{"formula": "ordered Ba0.5Sr0.25Ca0.25Te", "sg": "P2/m", "case": "As replacing Te (As_Te) (next to 3 Ba, 2 Ca and 1 Sr), 12.5% As-doped", "xc": "WC", "net spin moment of the cell [μB]": 0.907, "largest spin moment on one atom [μB]": 0.206}
{"formula": "fergusonite YNbO4", "sg": "C2/c", "case": "Na substituting for Nb, 1 in 4", "xc": "AM05", "net spin moment of the cell [μB]": 4, "largest spin moment on one atom [μB]": 0.639}
{"formula": "HfZr4Ag", "sg": "P4/mmm", "case": "neutral C at an interstitial site (C_i), supercell of 24 atoms", "xc": "r²SCAN", "density of states within about 0.4 eV of the Fermi level [states/eV per atom]": 0.929}
{"formula": "RuCu2Al3", "sg": "P4/mmm", "xc": "PET-OMat-S (machine-learned potential)", "shear modulus (Hill average) [GPa]": 72.46, "Young's modulus (Hill average) [GPa]": 185.2, "elastic constant C11 [GPa]": 212.1, "elastic constant C12 [GPa]": 110.3, "elastic constant C13 [GPa]": 102.6, "elastic constant C33 [GPa]": 196.6}
{"formula": "La2IrPd", "sg": "P4/mmm", "xc": "BLYP", "density of states within about 0.2 eV of the Fermi level [states/eV per atom]": 0.608, "mean Fermi velocity [10⁵ m/s]": 5.008}
{"formula": "(100)-oriented BPSe4 surface", "sg": "I-4", "case": "film thickness 5.6 Å", "xc": "PET-OMat-S (machine-learned potential)", "surface energy [J/m2]": 0.19}
{"formula": "ordered Cd2Sn0.5Ge0.5O4", "sg": "C2/m", "xc": "rev-vdW-DF2", "computed widest gap near the Fermi level [eV]": 0.279, "computed gap between filled and empty levels [eV]": 0.279}
{"formula": "Sn2SiSeS3", "sg": "Cm", "xc": "HSE", "mean electron effective mass [m_e]": 0.58}
{"formula": "Na2CoSe2", "sg": "Ibam", "case": "neutral Se-on-Co antisite defect (Se_Co), 30-atom supercell, referenced to the pure elements", "xc": "GGA-PBEsol", "remark": "not the ground state; doubtful", "formation energy [eV]": 0.56}
{"formula": "Sr4ZnIn", "sg": "P4/mmm", "xc": "r2SCAN+D3(BJ)-ATM+SOC", "density of states within about 0.4 eV of the Fermi level [states/eV per atom]": 0.754}
{"formula": "Rb4BeP2", "sg": "R-3m", "case": "(11-20) surface, 11.5 Å film", "xc": "PET-MAD-S 1.6 (machine-learned potential)", "surface energy [J/m2]": 0.32}
{"formula": "(110)-oriented Zr4ZnIn surface", "sg": "C2/m", "case": "film thickness 7.2 Å", "xc": "r²SCAN", "mean distance to the nearest neighbour [Å]": 2.866, "distance between the film's outermost nuclei [Å]": 5.271, "shortest distance between two atoms [Å]": 2.803}
{"formula": "Ni8In2Bi", "sg": "P4/mmm", "case": "neutral vacancy on the In sublattice (V_In), supercell of 44 atoms", "xc": "r²SCAN", "density of states within about 0.4 eV of the Fermi level [states/eV per atom]": 0.767, "spin polarisation near the Fermi level [%]": -33.17, "net spin moment of the cell [μB]": 6.82, "largest spin moment on one atom [μB]": 0.535}
{"formula": "LaIrGeN", "sg": "P4/nmm", "xc": "vdW-DF3-opt2", "remark": "doubtful: it includes the strain energy of another functional's geometry", "formation energy [eV/atom]": -0.96}
{"formula": "Sr2Rh4NiSb3", "sg": "C222", "case": "Pt replacing Rh (Pt_Rh) (site 2 of 3), 1/12 substitution", "xc": "r2SCAN+rVV10", "density of states within about 0.4 eV of the Fermi level [states/eV per atom]": 0.720, "spin polarisation near the Fermi level [%]": -14.40, "net spin moment of the cell [μB]": 3.262, "largest spin moment on one atom [μB]": 0.835}
{"formula": "(110)-oriented HfTiNbSn surface", "sg": "P4mm", "case": "film thickness 9.9 Å", "xc": "HSE", "computed band gap [eV]": 0.00}
{"formula": "Y3Cu4Si2", "sg": "C2/m", "xc": "r2SCAN+SOC", "volume [Å³/atom]": 18.5}
{"formula": "Rb2NaScBr6", "sg": "I4/m", "xc": "revM06", "computed widest gap near the Fermi level [eV]": 6.545, "computed gap between filled and empty levels [eV]": 6.545}
{"formula": "Mn2FeAl3", "sg": "P4/mmm", "case": "Tl replacing Al (Tl_Al) (13-fold site), 1/12 substitution", "xc": "HSE", "density of states within about 0.4 eV of the Fermi level [states/eV per atom]": 0.328, "spin polarisation near the Fermi level [%]": -40.75, "net spin moment of the cell [μB]": 31.7, "largest spin moment on one atom [μB]": 3.833}
{"formula": "NbPd3Zn2", "sg": "P4/mmm", "case": "Ta replacing Nb (Ta_Nb), 1/4 substitution", "xc": "DFT-LDA", "remark": "doubtful: it includes the strain energy of another functional's geometry", "substitution energy [eV]": -0.02}
{"formula": "(110)-oriented PdAgZn2 surface", "sg": "Fm-3m", "case": "film thickness 8.7 Å", "xc": "GGA-PBEsol", "remark": "doubtful", "density of states within about 0.2 eV of the Fermi level [states/eV per atom]": 0.343}
{"formula": "Pd5Au7", "case": "film with its surfaces parallel to the (100) planes, film thickness ca. 13 Å, Miller–Bravais indices {10-12} in the hexagonal parent, Ag substitution at the outermost Au positions", "xc": "GGA-PBEsol", "computed band gap [eV]": 0.00}
{"formula": "Na2SrPbCl6", "sg": "R3", "case": "neutral vacancy on the Na sublattice (V_Na) (site 1 of 2), 40-atom supercell, referenced to the pure elements", "xc": "MACE-MPA-0+D3(BJ) (machine-learned potential)", "formation energy [eV]": 3.41}
{"formula": "(11-20)-oriented Au2SnSb surface", "sg": "R-3m", "case": "film thickness 4.1 Å", "xc": "GGA-PBEsol", "surface energy [J/m2]": 0.70}
{"formula": "TiNbMo4", "sg": "Cmmm", "xc": "SG4", "density of states within about 0.2 eV of the Fermi level [states/eV per atom]": 0.588}
{"formula": "(010)-oriented Sc2V2O7 surface", "sg": "C2/m", "case": "film thickness 13.3 Å", "xc": "HSE", "remark": "doubtful: the cells may differ in a second way, such as a distortion that only some of them made, so their differences needn't come from the stated change", "computed band gap [eV]": 2.06}
{"formula": "VMoAs4", "sg": "Cm", "xc": "PET-OMat-S (machine-learned potential)", "lowest optical phonon at the zone centre (negative if imaginary) [cm⁻¹]": 131.9}
{"formula": "AsSeCl", "sg": "P3m1", "xc": "PET-OMAD-S+D3(BJ) (machine-learned potential)", "formation energy [eV/atom]": -0.42}
{"formula": "(100)-oriented Zr4PtGa surface", "sg": "I422", "case": "film thickness 13.3 Å", "xc": "rev-vdW-DF2", "work function [eV]": 3.50}
{"formula": "SrPdZnGa2", "sg": "I-4m2", "case": "(100) surface, 8.7 Å film", "xc": "GGA-PBEsol", "work function [eV]": 3.66}
{"formula": "HgB2C8N8", "sg": "P-3m1", "case": "neutral vacancy on the B sublattice (V_B), supercell of 38 atoms", "xc": "r2SCAN+D4", "net spin moment of the cell [μB]": 1, "largest spin moment on one atom [μB]": 0.678}
{"formula": "Pt2NiZn", "sg": "I4/mmm", "xc": "r²SCAN", "density of states within about 0.4 eV of the Fermi level [states/eV per atom]": 0.631, "spin polarisation near the Fermi level [%]": -58.04, "largest spin moment on one atom [μB]": 1.040}